DFT results

* CuIn3As2S2 (space group P-4m2): r²SCAN V/N 24.7 Å3/atom